{"formula": "Mg2Zn3Se4Te", "sg": "R3m", "case": "-2.4% uniaxial strain parallel to [1-100]", "xc": "DFT-PBEsol", "volume [Å3/atom]": 24.8}
{"formula": "TiCoSi", "sg": "P-62m", "xc": "PET-MAD-S 1.6 (machine-learned potential)", "volume [Å3/atom]": 12.7}
{"formula": "AlB2", "sg": "P6/mmm", "xc": "DFT (LDA)", "volume [Å3/atom]": 8.3}
{"formula": "Cd4Zn3S5Te2", "sg": "R3m", "case": "pressure: 1.5 GPa", "xc": "DFT-r2SCAN", "volume [Å3/atom]": 24.7}